Calculated properties

DFT-r2SCAN gives Ti3Hf6Sc3AsTe23 (P3, no. 143) a net magnetic moment μ of 0.00 μ_B/atom.
DFT-r2SCAN gives Ta2ZrC3 (Immm, no. 71) a net magnetic moment μ of 0.00 μ_B/atom.
DFT-r2SCAN predicts that ZnTiN2 (P3m1) has a net magnetic moment μ of 0.00 μ_B/atom.
r²SCAN+rVV10 gives Pd33Se4 (Amm2, no. 38) (remark: the magnetic order is undecided) a net magnetic moment μ of 0.22 μ_B/atom.
r²SCAN+rVV10 gives CdBeSe2 (I-42d) a net magnetic moment μ of 0.00 μ_B/atom.
DFT-r2SCAN predicts that ScAlO3 (R3c) has a net magnetic moment μ of 0.00 μ_B/atom.
DFT-r2SCAN predicts that ZnNiLi2Sb2 (F-43m, no. 216) has a net magnetic moment μ of 0.00 μ_B/atom.
r²SCAN+rVV10 predicts that BeSc2Te4 (Fd-3m) has a net magnetic moment μ of 0.00 μ_B/atom.
DFT-r2SCAN predicts that KZr2O2N (P63mc) has a net magnetic moment μ of 0.00 μ_B/atom.
r²SCAN+U gives Tl2Ca11Co3Se16O48 (C2, no. 5) (remark: the magnetic order is undecided) a net magnetic moment μ of 0.11 μ_B/atom.
DFT-r2SCAN gives Ba2CeNbN4 (P4/nmm) a net magnetic moment μ of 0.00 μ_B/atom.
DFT-r2SCAN gives PdNi4TaTe2 (I4/mmm, no. 139) a net magnetic moment μ of 0.00 μ_B/atom.
r²SCAN+rVV10 gives LiNa2Sb (F-43m, no. 216) a net magnetic moment μ of 0.00 μ_B/atom.
DFT-HSE06 predicts that Al2ZnSiN4 (Pc, no. 7) has a net magnetic moment μ of 0.00 μ_B/atom.
DFT-PBEsol gives TiBe2Sr4BaN6 (P4/nmm, no. 129) a net magnetic moment μ of 0.00 μ_B/atom.
vdW-DF-cx predicts that NdSr2N2Cl (P-3m1, no. 164) (remark: 4f moments left out) has a net magnetic moment μ of 0.00 μ_B/atom.